Simulation summary

DFT-PBEsol gives MoRu2Ti3 (P-3m1, trigonal) a heat of formation of -0.51 eV/atom.
DFT (LDA) predicts that LuSi2Y (Amm2, orthorhombic) (remark: doubtful: it includes the strain energy of another functional's geometry) has a heat of formation of -0.88 eV/atom.
r2SCAN+D3(BJ) predicts that GaBNP (Cmm2) has a heat of formation of -0.26 eV/atom.
hybrid DFT (HSE06) predicts that S7Sn3TeW (Pm, monoclinic) (remark: doubtful: it includes the strain energy of another functional's geometry) has a heat of formation of -0.27 eV/atom.